{"compound": "YAgSSe", "space_group": "Cmm2", "method": "r2SCAN meta-GGA", "static εr": 17}
{"compound": "Zn2SnCdTe4", "space_group": "I-4", "method": "DFT (PBEsol)", "softest optical mode frequency at q = 0 (negative if unstable) [cm⁻¹]": 25.13, "ε∞ (isotropic average)": 10.74, "static refractive index n(0) averaged over directions": 3.277}
{"compound": "SnSi2", "space_group": "P3m1", "system": "+3.6% biaxial strain parallel to (0001), zero out-of-plane strain", "method": "r2SCAN meta-GGA", "E_strained − E_unstrained [meV/atom]": 32.62, "mean in-plane normal stress in the tension-positive convention [GPa]": 5.401}
{"compound": "lithium peroxide", "space_group": "P-62m", "system": "ε_[1-100] = +3%, uniaxial", "method": "r2SCAN meta-GGA", "a-axis lattice constant [Å]": 5.413, "unit cell dimension c [Å]": 3.951, "mass density [g/cm³]": 2.325, "average nearest-neighbor distance [Å]": 1.770, "minimum first-shell coordination distance d_min of Li [Å]": 1.976, "longest Li–X distance (X = first-shell neighbor) [Å]": 2.134, "observed": "unstrained LiO (hexagonal, P63/mmc): density 2.363 g/cm³"}